Simulation summary

## protolytic elimination of CH4 from B(CH3)3 + CH3CH2OH to form B(CH3)2(OCH2CH3) in the gas phase
ωB97X-D3(BJ) results
r(B–C) of the reacting bond in the first reactant: 1.58 Å
first-reactant Mayer bond order for the B–C bond that undergoes reaction: 1.19
Hirshfeld atomic charge on boron in reactant 1: 0.20 e
H–O bond length (reacting bond, second reactant): 0.96 Å
Mayer bond order (MBO) of the reactive H–O bond in the second reactant: 0.98

## reactant complex (RC) for the ligand-exchange reaction Nb(CH3)3Cl2 + BH3 → NbH(CH3)2Cl2 + BH2CH3 in the gas phase, S = 0
ωB97X-D3(BJ) results
distance between the B and C atoms that become bonded in the reaction: 3.05 Å
MBO of the B–C bond that forms in the reaction: 0.00

## protolytic elimination of CH4 from BI(CH3)2 + HI to form BI2CH3 in the gas phase
ωB97X-D3(BJ) results
r(B–C) of the reacting bond in the first reactant: 1.56 Å
first-reactant Mayer bond order for the B–C bond that undergoes reaction: 1.22
Hirshfeld atomic charge on boron in reactant 1: 0.16 e
H–I bond length (reacting bond, second reactant): 1.61 Å
Mayer bond order (MBO) of the reactive H–I bond in the second reactant: 0.99

## ligand-exchange pathway from BBr(CH2CH3)2 + Zn(C2H5)2 to B(CH2CH3)3 + Zn(C2H5)Br in the gas phase
ωB97X-D3(BJ) results
B–C internuclear separation for the new bond in the first-listed product: 1.58 Å
MBO of the newly formed B–C bond in product 1: 1.12
Hirshfeld charge of B in the first product: 0.19 e
new Zn–Br bond length in the second product: 2.24 Å
Zn-Br Mayer BO (bond formed, product 2): 1.04
Hirshfeld charge at the Zn center of the second product: 0.48 e

## the transition state of the gas-phase protolysis B(CH3)3 + HBr → BBr(CH3)2 + CH4, singlet path
ωB97X-D3(BJ) results
r(B–C) for the bond being broken: 1.72 Å
Mayer bond index of the breaking B···C bond: 0.82
r(H–Br) for the bond being broken: 1.68 Å
Mayer bond index of the breaking H···Br bond: 0.48
distance between the B and Br atoms of the bond being made: 2.42 Å
B–Br Mayer bond order (forming bond): 0.52